crystal & symmetry & system & method & remark & step energy per repeat unit along the edge [meV] & E$_{step}$ per unit length [meV/Å] \\
\hline
Cu & #225 & [1$\bar{1}$0]-oriented step edge on the (110) face, no reconstruction, monolayer-high, from the (5 5 $\bar{1}$) vicinal surface with 8.9 Å wide terraces & r2SCAN+rVV10 on rescaled PBEsol geometries & this method missed its lab check & 17 & 6.8 \\
Ir & #225 & [011]-oriented step edge on the (100) face, no reconstruction, monolayer-high, from the (5 $\bar{1}$ 1) vicinal surface with 6.8 Å wide terraces & r2SCAN+rVV10 on rescaled PBEsol geometries & this method missed its lab check & 206 & 75.7 \\
NiSi$_2$ & - & A-type step on the (111) surface, CaF2-type, unreconstructed vicinal (113), 5.5 Å wide terraces terminated by a complete Si-Ni-Si trilayer, stoichiometric monolayer-high step, lowest-energy edge (PBEsol, midpoint of the chemical potential range), least coordinated atom Si (CN = 5) & RPBE on rescaled PBEsol geometries & the same calculation in r2SCAN+rVV10 missed its lab check & 494 & 127.5 \\
CoSi2 & - & A step (close-packed, with a square microfacet) on the (111) surface, fluorite structure, unreconstructed, terrace ending in a whole Si-Co-Si layer, one layer high, from the vicinal (223) surface with terraces 15.2 Å wide, second lowest-energy edge termination in PBEsol at midway chemical potentials, whose least coordinated atom is Si with 5 neighbours, stoichiometric & RPBE on rescaled PBEsol geometries & the same calculation in r2SCAN+rVV10 missed its lab check & 984 & 258.4 \\
Ta & Im-3m & step along [1-11] on the (110) surface, unreconstructed, one layer high, from the vicinal (4 3 -1) surface with terraces 9.4 Å wide & PBEsol & the same calculation in r2SCAN+rVV10 missed its lab check & 523 & 183.9 \\
TiN & #225 & [010]-oriented step edge on the (100) face, no reconstruction, monolayer-high, from the (301) vicinal surface with 6.3 Å wide terraces & r2SCAN+rVV10 on rescaled PBEsol geometries & this method missed its lab check & 1110 & 262.1 \\
Ru & #194 & ledge along [$\bar{1}$2$\bar{1}$0] characteristic of vicinal planes tilted towards (0001) from the (10$\bar{1}$1) face, monolayer-high step on the unreconstructed (20$\bar{2}$3) vicinal surface, 10.8 Å wide terraces with closely spaced top two planes, PBEsol minimum-energy edge termination with 7-fold coordinated Ru as its least coordinated atom & PBEsol & the same calculation in r2SCAN+rVV10 missed its lab check; depends on the convention for the terraces' area, here their perpendicular projection & 400 & 148.8 \\
RuAl & #221 & [1$\bar{1}$1]-oriented step edge on the (110) face, no reconstruction, monolayer-high, from the (3 2 $\bar{1}$) vicinal surface with 6.1 Å wide terraces & LDA on rescaled PBEsol geometries & the same calculation in r2SCAN+rVV10 missed its lab check & 828 & 161.4 \\
Mo & #229 & [1$\bar{1}$0]-oriented step edge on the (110) face, no reconstruction, monolayer-high, from the (7 7 $\bar{2}$) vicinal surface with 10.9 Å wide terraces & LDA on rescaled PBEsol geometries & the same calculation in r2SCAN+rVV10 missed its lab check & 847 & 192.4 \\
Rh & #225 & [010]-oriented step edge on the (100) face, no reconstruction, monolayer-high, from the (501) vicinal surface with 9.4 Å wide terraces & RPBE on rescaled PBEsol geometries & the same calculation in r2SCAN+rVV10 missed its lab check & 352 & 91.5 \\
WSi$_2$ & - & [3$\bar{3}$1]-oriented step edge on the (110) face, C11b structure, unreconstructed, one layer high, from the vicinal (3 2 -3) surface with terraces 5.7 Å wide & RPBE on rescaled PBEsol geometries & the same calculation in r2SCAN+rVV10 missed its lab check & 899 & 113.4 \\
MoSi2 & - & step along [1-10] on the (110) surface, C11b structure, unreconstructed, one layer high, from the vicinal (1 1 -1) surface with terraces 7.8 Å wide, second lowest-energy edge termination in PBEsol at midway chemical potentials, whose least coordinated atom is Si with 5 neighbours, stoichiometric & LDA on rescaled PBEsol geometries & the same calculation in r2SCAN+rVV10 missed its lab check & 765 & 170.0 \\